GaAl5PAs5 (R3, rhombohedral), V_As^{0} (site 1 of 3), 24-atom host supercell
functional: BLYP
remark: doubtful
calculated widest gap near the Fermi level: 0.659 eV

Fe4Pt5Ni4 (I4/m)
functional: EAM (force field)
remark: without LO-TO splitting
highest zone-center phonon: 273 cm⁻¹

La4Ni4Ge2AsP (Imm2)
functional: PBEsol+DMFT
largest lasting moment of a d shell in the paramagnet: 0.074 μB
largest instantaneous moment of a d shell: 1.009 μB
mass enhancement of the quasiparticles: 1.212

ZnGa5O8 (I-4m2, tetragonal), V_Ga^{0} (6-fold site), 28-atom host supercell
functional: DFT (r2SCAN)
density of states within about 0.4 eV of the Fermi level: 0.329 states/eV per atom

TiV2Mn (Immm), (100) surface, 7.3 Å film
functional: BEEF-vdW
magnetic moment: 0.41 μB per atom

TiAu (P4/mmm, tetragonal)
functional: DFT (r2SCAN)
density of states within about 0.4 eV of the Fermi level: 1.172 states/eV per atom

Ta2Fe3Ga (P63/mmc, hexagonal)
functional: hybrid DFT (HSE06)
remark: doubtful: it includes the strain energy of another functional's geometry
formation energy: -0.05 eV per atom

SrCaCu2F8 (I-4, tetragonal)
functional: LDA+U
largest spin moment on one atom: 0.755 μB

ZnMoO4, boron incorporated on the zinc sublattice in a sheet, sublattice concentration 1/6
functional: DFT (r2SCAN)
lattice constant a: 4.749 Å
lattice constant b: 4.790 Å
height between the outermost atoms: 4.609 Å
mean distance from the doped site to its 4 nearest neighbours: 1.738 Å
change in area per atom: -1.348 %

Cu2Sn (P4/nmm), Ge substituting for Sn, 1 in 8
functional: r2SCAN+SOC
remark: doubtful: it includes the strain energy of another functional's geometry
substitution energy: 0.28 eV

Mo2S3Te (P2/m, monoclinic), V_S^{0} (site 3 of 3), 24 atoms per supercell, pure elements as reference
functional: SCAN+rVV10
remark: doubtful: it includes the strain energy of another functional's geometry
formation energy: 3.26 eV

Ca6Zn5Ga (Cmmm, orthorhombic)
functional: DFT-PBEsol
lowest optical phonon at the zone centre (negative if imaginary): 48.82 cm⁻¹

RbNaZnS2 (C2/c, monoclinic)
functional: PET-OMAD-S (machine-learned potential)
formation energy: -1.03 eV per atom

Li2BrI (I-42d, tetragonal), (110) surface plane, thickness t = 4.3 Å
functional: hybrid DFT (HSE06)
mean distance to the nearest neighbour: 2.483 Å
distance between the film's outermost nuclei: 2.726 Å
shortest distance between two atoms: 2.420 Å

CsCl-type ScPt, (110) surface plane, thickness t = 13.8 Å
functional: r2SCAN+SOC
remark: doubtful: it includes the strain energy of another functional's geometry
surface energy: 1.24 J/m²

CaYPt2 (P4/mmm, tetragonal), (110) surface plane, thickness t = 12.2 Å
functional: r2SCAN+SOC
surface energy: 1.04 J/m²

Mn3ZnF8 (C222, orthorhombic), V_F^{0} (site 1 of 3), 36-atom host supercell
functional: DFT (r2SCAN)
remark: not the ground state
net spin moment of the cell: 44 μB
largest spin moment on one atom: 4.454 μB

LaCu2BiO2Te2 (P4mm, tetragonal), Sn_Bi, 1 of 4 replaced
functional: PET-OMAD-S (machine-learned potential)
substitution energy: -0.36 eV

Ta2RuNiSi2 (R3m, rhombohedral), (11-20) surface plane, thickness t = 6.1 Å
functional: hybrid DFT (HSE06)
work function: 4.36 eV

ScTi2VO6 (R3), neutral Sc vacancy, 40-atom cell
functional: r2SCAN+rVV10
density of states within about 0.4 eV of the Fermi level: 0.405 states/eV per atom
spin polarisation near the Fermi level: 34.41 %
net spin moment of the cell: 12.9 μB
largest spin moment on one atom: 2.113 μB

Sc6Sn2N (Fm-3m, cubic)
functional: r2SCAN-L
density of states within about 0.4 eV of the Fermi level: 1.085 states/eV per atom

InAl4AsSb4 (R3m, rhombohedral), Al_As^{0}, 70 atoms per supercell, pure elements as reference
functional: DFT (LDA)
remark: doubtful: it includes the strain energy of another functional's geometry
formation energy: 2.48 eV

Pt2SSe3, ultrathin sheet
functional: WC
remark: doubtful
electron affinity: 4.65 eV

Ru4RhAl5 (P4/m, tetragonal)
functional: DFT-PBEsol
remark: without LO-TO splitting
highest zone-center phonon: 357 cm⁻¹

CdBe2Se3 (Cc, monoclinic)
functional: MS0
remark: doubtful: it includes the strain energy of another functional's geometry
formation energy: -0.78 eV per atom

TiAl2 (Pmmn, orthorhombic), (010) surface plane, thickness t = 3.7 Å
functional: DFT (LDA)
density of states within about 0.2 eV of the Fermi level: 1.186 states/eV per atom

TiMo2TaSe8 (Pmm2)
functional: HSE12s
density of states within about 0.4 eV of the Fermi level: 0.393 states/eV per atom

Mg2SeBr2 (C2/m, monoclinic)
functional: PET-OMAD-S+D3(BJ) (machine-learned potential)
volume: 22.6 Å³ per atom

InAsS3, ultrathin sheet
functional: vdW-DF3-opt2
ionization energy: 6.08 eV

Ba2Sr2Ca3 (P-1, triclinic), (100) surface plane, thickness t = 7.7 Å
functional: hybrid DFT (HSE06)
calculated band gap: 0.00 eV

Si6C5Ge (C222, orthorhombic)
functional: B3LYP
calculated widest gap near the Fermi level: 1.647 eV
calculated gap between filled and empty levels: 1.647 eV

Nb3Fe7CoAl (P3m1, trigonal), V_Nb^{0} (next to 12 Fe and 4 Nb), 36-atom host supercell
functional: DFT-PBEsol
remark: not the ground state; doubtful: the cells may be in different spin or electronic states, so their differences needn't come from the stated change
net spin moment of the cell: 23.67 μB